montroydite (mercuric oxide) (No. 62)
functional: r2SCAN
magnetic moment: 0.00 μB per atom

10^20.25 cm⁻³ Be-doped CuGaS2 from growth at 950 °C, Cu share 1 and anion share 1
functional: VASP (PBEsol)
log10 concentration at the solubility limit (at./cm³): 20.73
supersaturation expressed as a chemical potential difference: -0.132 eV

Br2CsF (No. 187)
functional: an optimally tuned hybrid (PBE-based)
tuned short-range exact-exchange admixture: 45.4 %
spread Ω of the Wannier function used in the optimal tuning: 1.72 Å²

As2CsCuRu (No. 119)
functional: r²SCAN+rVV10
formation energy from the elements: -0.35 eV/atom